Computed values

| crystal | space group | system | method | result |
|---|---|---|---|---|
| Sc3AlInN5 | Imm2 | - | GGA-PBEsol | average distance d$_{avg}$ from Al to the 6 nearest atoms 2.159 Å |
| Mg$_{2}$OsH$_{6}$ | Fm$\bar{3}$m | (111) face, 3.8 Å film | GGA-PBEsol | E$_{vac}$ − E$_{CBM}$ 1.52 eV |